WRh6Pt (space group C2/m) was studied in DFT (r2SCAN), where its interband ε2 (0.5 eV) equals 207, its interband ε2 (0.75 eV) equals 119, its interband ε2 (1 eV) equals 90, its interband ε2 (1.25 eV) equals 69, its interband ε2 (1.5 eV) equals 53 and its interband ε2 (2 eV) equals 36.

BaCaCuSb2 (space group Cmc21) was studied in r2SCAN+rVV10, where its states at Fermi level with spin-orbit coupling equals 0.51 per eV per atom.